Simulation summary

formula  symmetry  system  theory  remark  result
zinc-blende CdTe  F-43m  As on Te's site next to Ga on Cd's site  HSE06  the host may rearrange around As_Te(+1)  binding energy (positive if they attract) (Fermi level at the valence band's top) 0.26 eV
diamond cubic Si  Fd-3m  In on Si's site next to interstitial Ni  r2SCAN  -  binding energy (positive if they attract) (In_Si(-1) + Ni_i(0) → In_Si–Ni_i(-1)) 0.11 eV
hexagonal boron nitride  -  magnesium–magnesium complex (Mg(B)–Mg(B))  PBE0  Mg_B–Mg_B(+2) can rearrange into a lower defect; the host may rearrange around Mg_B–Mg_B(+2); Mg_B–Mg_B can rearrange into a lower defect  binding energy (positive if they attract) (Mg_B(+1) + Mg_B(+1) → Mg_B–Mg_B(+2)) 1.98 eV
monoclinic ZrO2  P21/c  Ca on Zr's site next to Ta on Zr's site  PBE0  the host may rearrange around Ca_Zr–Ta_Zr(+1); the host may rearrange around Ca_Zr(0)  binding energy (positive if they attract) (Ca_Zr(0) + Ta_Zr(+1) → Ca_Zr–Ta_Zr(+1)) 0.18 eV